Calculated properties

We ran r2SCAN on Cu3VSe2S2 [No. 35] and found that its k²_max (thickness-shear mode) is 1.3 %, its max. e31,f (clamped film) is 0.17 C/m2 and its max. energy harvesting FoM is 0.4 GPa.